First-principles data

- rhombohedral Sc2MgSiSe6 in R-3, rhombohedral: HSE06 V/N 22.7 Å3/atom